When one Kr atom in amorphous SiO2 (at one cell's lowest site, centred 3.54 Å from the nearest atom of the undisturbed glass, closest contact Kr to O 3.55 Å) is calculated with rev-vdW-DF2 on r2SCAN+rVV10 geometries (remark: not checked against measurements; a learned potential made the glass), the solution energy (relative to the free gas, negative if bound) is -0.36 eV.